Mg2C3 (space group C2/m, no. 12)
functional: HSE06
theoretical band gap: 2.3 eV

brucite (Mg(OH)2)
functional: r2SCAN+rVV10
theoretical band gap: 5.2 eV